DFT results

* (101)-oriented alpha-cristobalite SiO2 with 4.9 Q3 Si-OH surface sites per nm², band of the antisymmetric C-H stretch of CH3 bonded to C (4 modes per cell) at the reacting site after the step O-H* + Ru(EtCp)(dmpd) → O-Ru(dmpd)* + EtCpH (dmpd = 2,4-dimethylpentadienyl), cell area 1.6 nm²: r2SCAN+rVV10 (remark: the product may have lower forms) ⟨d⟩ of the stretching bonds 1.093 Å, bond-parallel Cartesian force constant k_∥ between the two bonded atoms 29.9 eV/Å²